Simulation summary

HSE06 gives Fe_Ga+H near the a-SiO2/a-InGaZnO4 interface (model 2) (a-InGaZnO4 side of interface 1, d = 4.1 Å) (remark: one site in one model; an unsure charge correction; not checked against measurements) a binding energy versus interstitial H 5.0 Å into amorphous InGaZnO4, positive if bound, p-type limit with EF at the a-InGaZnO4 VBM of 0.50 eV.